hydroxylated wurtzite ZnO(0001), with 5.6 bridging OH per nm², ordered monolayer of the aminosilane C22H49NSi (O-H* + R-SiMe2(NMe2) → O-SiMe2R* + HNMe2, R = octadecyl)
functional: BEEF-vdW on rev-vdW-DF2 geometries
remark: not checked against measurements; the polar slab has an unscreened field; a small difference, which magnifies errors
differential reaction energy per molecule from 2.22 to 2.77 molecules/nm² (negative = favorable): -1.7 eV

a-InZnO (In:Zn = 2:1), Zn atom (bonded to 4 O at 1.94 to 1.99 Å), undefected host, quenched structure no. 3
functional: LAK on r²SCAN geometries
remark: such values missed their lab check; a learned potential made the glass
nuclear quadrupole coupling constant C_Q of ⁶⁷Zn: -8.8 MHz

elementary step Ru(C₆H₆)(chd)(ads) → Ru(cyclo[CCHCHCHCHCH])(chd)(ads) + H(ads) on CO-precovered Ru(0001) (7.5 CO per nm²), 1.59 nm² cell, chd: 1,3-cyclohexadiene
functional: harmonic transition-state theory on RPBE//rev-vdW-DF2
remark: an adsorbate's ring lies on the surface, and has nearly left its metal
log10 of the reverse reaction rate per site in s⁻¹ at unit coverages and 300 °C: 6.0

C replacing O, plus added H, near the interface of an amorphous Al₂O₃ layer on amorphous InGaZnO₄, 2.8 Å from interface 1 on the amorphous InGaZnO₄ side
functional: HSE06
remark: one site in one model; the passivant doesn't stay bonded at the defect
net magnetic moment (spin only) in charge state +5: 0.00 μ_B